MoPd3 (space group I4/mmm), (100) surface, 5.7 Å film by DFT-LDA -> vacuum work function 5.09 eV